First-principles data

r²SCAN+rVV10 predicts that ordered PtSe₁.₄Te₀.₆ in P1, triclinic has a N(E) within ~0.4 eV of EF of 0.278 states/eV per atom. r²SCAN+SOC predicts that neutral vanadium on the Mo site (site 2 of 3) in V₃Mo₅N₈ in P3̄m1, trigonal (periodic cell with 32 atoms) has a N(E) within ~0.4 eV of EF of 0.480 states/eV per atom.